MACE-MPA-0 (machine-learned potential) run on MgZn3O4 (I4/mmm, tetragonal) finished: atomic volume = 10.1 Å3/atom
r2SCAN+rVV10 run on GeBi2S2Te2 (R3m, rhombohedral) finished: formation energy = -0.30 eV per atom
GGA-PBEsol run on K2PbHfTe4 (P2/m, monoclinic), at 1.5 GPa (remark: without LO-TO splitting) finished: top zone-centre optical mode = 165 cm⁻¹
PET-OMAD-S (machine-learned potential) run on TiV2Ga3 (Cmmm, orthorhombic) finished: G_VRH = 64.04 GPa, modulus of elasticity (Hill average) = 166.6 GPa, ν_VRH = 0.301, isotropic aggregate VP = 5.637 km s⁻¹, transverse acoustic velocity vT in polycrystalline form = 3.008 km s⁻¹, Debye temperature from elastic constants = 414.8 K